- PSn (P-3m1), Bi_Sn defect, substitution level 1/18: rev-vdW-DF2 (remark: doubtful: it includes the strain energy of another functional's geometry) substitution energy 0.64 eV
- ordered AgBr0.25Cl0.25I0.5 (I4mm): PBE+D3(BJ) cell volume per atom 26.8 Å³ per atom
- Hf2W2N5 (C2/m): PBEsol lattice parameter along the a axis 9.619 Å, lattice constant b 4.256 Å, unit cell dimension c 6.811 Å, density 13.10 g/cm^3, nearest-neighbor distance averaged over all atoms 2.096 Å, β (conventional cell) 133.7 degrees
- GaP (R-3m), (0001) surface, 12.6 Å slab: PBE workfunction 4.44 eV [measured: GaP (F-43m): work function = 4.8 eV]
- ZrTaC2 (R-3m), (10-10) surface, 3.7 Å film: PBE (remark: doubtful: it includes the strain energy of another functional's geometry) surface energy σ 2.83 J/m2
- L12 Ni3Si, (111) surface, 8.1 Å slab: PBE surface energy σ 1.88 J/m2
- ordered Si0.5Ge0.5O2 (C2221): HSE06 (remark: doubtful: it includes the strain energy of another functional's geometry) mixing energy relative to SiO2 and GeO2 in the P41212 structure 14.72 meV/atom
- AlB2-type B2Ta (P6/mmm), W_Ta defect, substitution level 1/8: PBEsol DOS near EF (about ±0.4 eV) 0.309 states/eV per atom
- Se2S (C2): LDA mixing energy relative to Se and S in the P3121 structure 19.64 meV/atom
- rhombohedral GeTe, (11-20) surface, 12.5 Å slab: PBEsol electron affinity 4.15 eV [measured: GeTe (R3m): electron affinity = 4.2 eV (2e+20 carriers per cm³, from Al-Al2O3-GeTe junction, tunnelling)]
- LaO6PPb2 (Fm-3m): RPBE cell volume per atom 14.1 Å³ per atom
- As2MgSi (Pna21), (010) surface, 4.2 Å slab: PBE ionization energy 5.53 eV
- ordered LaMg2.5Cd1.5 (C222): r²SCAN+D3(BJ) DOS near EF (about ±0.4 eV) 0.692 states/eV per atom
- BiLa2O2 (I4/mmm): LAK DOS near EF (about ±0.4 eV) 0.160 states/eV per atom
- ordered SnPb3Se2.5Te0.5S (Pm): PBEsol mixing energy relative to Sn2Pb6Se5Te3 and Sn2Pb6Se5S3 in the Pm structure 13.14 meV/atom
- beta-F2Pb, (111) surface, 6.9 Å slab: rSCAN ionization energy 6.97 eV